1. stannite-type Cu2GeHgS4, Re(Cu), on 1 of 8 sublattice sites: r2SCAN+rVV10 (remark: doubtful: the moment doesn't fit the electron count, so bands are partly filled on this k-mesh) net spin moment of the cell 1.186 μB, largest spin moment on one atom 0.476 μB
2. In2S2Se, Sb(Se) in a sheet, 25% Sb substitution: DFT (PBEsol) (remark: doubtful) net spin moment of the cell 0.333 μB, largest spin moment on one atom 0.097 μB